Calculated properties

## Al2InN3 (space group Cc), +0.75% equibiaxial strain in (010)
DFT-PBEsol results
mean electron effective mass: 0.23 m_e

## TiMg2SiO6 (space group R3), -0.8% equibiaxial strain in (10-10)
DFT-PBE results
mean electron effective mass: 2.16 m_e

## Ni4Sc3YSb4 (space group P-43m), under an applied pressure of 12 GPa
DFT-r2SCAN results
mean electron effective mass: 0.75 m_e

## TiSiO4 (space group Pmma), +0.75% biaxial strain in the (001) plane
vdW-DF-cx results
remark: doubtful
mean electron effective mass: 1.29 m_e

## α-GeS, +2% [001] uniaxial strain
rev-vdW-DF2 results
remark: doubtful
mean electron effective mass: 0.27 m_e

## ZrGeO4 (space group Pmn2_1)
WC results
mean electron effective mass: 0.39 m_e

## SnCdS2, sheet
DFT-r2SCAN results
mean electron effective mass: 0.37 m_e

## CSiO4 (space group F-43m)
DFT-PBE results
mean electron effective mass: 0.71 m_e

## InCu7O4 (space group P2/m), +1.5% uniaxial strain along [001]
DFT-PBE results
remark: doubtful: the gap is so narrow that the bands may be inverted
mean electron effective mass: 0.19 m_e

## Cs3ZnBr5 (space group I4/mcm)
DFT (LDA) results
mean electron effective mass: 0.34 m_e

## gamma-Si3N4 (space group Fd-3m), +1.5% biaxial strain in the (001) plane
DFT (LDA) results
mean electron effective mass: 0.38 m_e
expt.: Si3N4 (amorphous): electron mass 0.5 m_e (film, approximate value)

## SnWO5 (space group I4mm), at 3 GPa
DFT-r2SCAN results
mean electron effective mass: 1.24 m_e

## BaGeO3 (space group Amm2)
AM05 results
mean electron effective mass: 0.25 m_e

## Zr3CaBa2O9 (space group P-3m1)
DFT-PBEsol results
mean electron effective mass: 0.49 m_e

## HfZrSn2O8 (space group C2/m)
DFT-PBE results
mean electron effective mass: 0.34 m_e

## Pb2AlTaO6 (space group P4/mmm)
DFT-r2SCAN results
remark: doubtful
mean electron effective mass: 0.44 m_e

## Pb2BiNbO6 (space group Amm2), +1% uniaxial strain along [001]
DFT-PBE results
remark: doubtful: the k-points may have missed a band edge, or a crossing of bands
mean electron effective mass: 0.64 m_e

## MnRb2Te2 (space group Ibam), +1.5% shear deformation between [001] and [100]
DFT-PBEsol results
remark: doubtful
mean electron effective mass: 4.99 m_e

## 33R-SiC (space group R3m), -1.5% [11-20] uniaxial strain
DFT-r2SCAN results
mean electron effective mass: 0.46 m_e
expt.: unstrained SiC (phase not stated): electron mass 0.6 m_e (mean value)

## SnSe2 (space group I-42d)
DFT-r2SCAN results
remark: doubtful
mean electron effective mass: 0.30 m_e
expt.: SnSe2 (P-3m1): electron mass 0.4 m_e (single crystal, effective mass, n-type, uncertainty 0.2)

## Mg2MnS3 (space group I-4m2)
DFT-PBEsol results
remark: doubtful
mean electron effective mass: 2.25 m_e

## MgSiO3 (space group C2/m)
DFT-PBEsol results
mean electron effective mass: 0.41 m_e

## In2Al3BN6 (space group Cm)
DFT-r2SCAN results
mean electron effective mass: 0.27 m_e

## RbH8InN4 (space group P4/n), +1.5% equibiaxial strain in (001)
DFT-PBEsol results
mean electron effective mass: 0.41 m_e